Computed values

rev-vdW-DF2 predicts that Ni(NO)/NiSi(111) with mixed Ni/Si termination (remark: some starts fell apart, so it may be short-lived) has a net charge of the adsorbed species by Bader analysis of -0.23 e, an adsorption-induced work function change at a coverage of one adsorbate per 1.16 nm² of 0.00 eV and a highest adsorbate normal-mode frequency (harmonic approximation) of 1785 cm⁻¹.